formula  case  functional  remark  energy relative to the preferred form with site symmetry -3 [eV]  ⟨dNN⟩ around Mo [Å]  length of the shortest bond to molybdenum [Å]  maximum nearest-neighbour distance of Mo [Å]  deviation of the molybdenum position from the ideal site [Å]  spin magnetic moment per dopant atom [μ_B]
cubic In₂O₃ (space group Ia-3) in which Mo replaces 3.12% of the In atoms (9.5×10²⁰ cm⁻³)  periodic array of neutral dopants, site beside 6 O, at the undoped r2SCAN lattice, lowest competing form, moved to the site beside 6 O, site symmetry 2  DFT (r2SCAN)  not checked against measurements  0.03  2.067  2.014  2.170  0.03  2.05